Computed values

With r²SCAN, we obtain for magnesium titanium nitride (MgTi₃N₄) (Cmmm) a density of 4.87 g/cc, an energy relative to the most stable decomposition products of -2 meV/atom, a cohesive energy of 6.13 eV per atom and a total DOS at the Fermi energy of 0.31 per eV per atom.
Calculations on Ge₃Te₄ (R-3m) with r²SCAN yield a spin polarization of the current (negative for minority spin) of 0.00 %, a minimum plasma energy ħω_p over all directions of 3.90 eV, a largest principal value of the plasma frequency tensor of 4.73 eV, a ρλ product of 16.3 10⁻¹⁶ Ω m², a minimum ρλ over the transport axes of 15.1 10⁻¹⁶ Ω m² and a ρ0λ along the worst transport axis of 19.7 10⁻¹⁶ Ω m².
With r²SCAN, we obtain for ZnGeF₆ (Fm-3m) a calculated electronic band gap of 5.1 eV.
Calculations on half-Heusler YNiBi with r²SCAN yield a density of 8.83 g/cc, an energy relative to the most stable decomposition products of -3 meV/atom and a cohesive energy of 4.44 eV per atom.
Calculations on the (101) facet of MnP-type PtGe (Pnma) with r²SCAN yield a surface energy γ of 1.2 J m-2.
With G0W0@r²SCAN, we obtain for PbBi₃ intermetallic (C2/m) (start: r²SCAN) a hot-electron lifetime at 2 eV (G0W0) of 13.3 fs, an inelastic mean free path (IMFP) of 2 eV electrons from G₀W₀ of 12.1 nm, an inelastic lifetime τ of 2 eV holes in the G0W0 approximation of 8.0 fs, a hole IMFP at 2 eV (G0W0) of 6.0 nm and an inelastic mean free path (IMFP) of 5 eV electrons from G₀W₀ of 1.5 nm.
Calculations on FeSeS (P2₁/c) with r²SCAN+rVV10 yield a modulus of rigidity (G) of 119 GPa and an elastic modulus (E) of 280 GPa.
Calculations on the (010) surface of sillimanite (Al2SiO5) (Pnma) with r²SCAN yield a surface energy γ of 0.8 J m-2.
Calculations on actinium protactinium oxide (AcPaO₄) (R-3m) with HSE yield a calculated electronic band gap of 4.8 eV.
Calculations on TlSr₂Sm₂Ni₂O₉ (Fmm2) with r²SCAN yield an E_form of -2.4 eV per atom.
Calculations on Sr2IrIn2As3 (P-6m2) with r²SCAN yield a cell volume per atom of 26 Å3/atom.
Calculations on barium manganese vanadium oxide (BaMn₂V₂O₈) (R-3) with r²SCAN+U yield an E_form of -2.6 eV per atom.
With GGA-PBEsol, we obtain for CaIrSi₂P (I4mm) a modulus of rigidity (G) of 61 GPa and an elastic modulus (E) of 157 GPa.
With HSE, we obtain for zinc bismuth antimonide (Zn₂BiSb₃) (P2₁/c) a calculated electronic band gap of 0.8 eV.
Calculations on CuTeCl₅ (C2) (temperature: 300, bands: hse06, carriers: electrons, doping: 19) with phonons at Γ and the response to a field (r²SCAN+U+rVV10) yield a static permittivity entered in the AMSET transport calculation of 9.7 and an effective phonon energy for polar optical scattering of 28 meV.
Calculations on NaZn2Cr2O10H3 (C2/m) with r²SCAN+rVV10 yield an E_form of -1.7 eV per atom.